rhombohedral bismuth nickelate [R-3c, no. 167] / SevenNet-l3i5 (machine-learned potential) / volume: 11.4 Å³ per atom
ErOF [Cmme] / PBEsol+U / volume: 11.3 Å³ per atom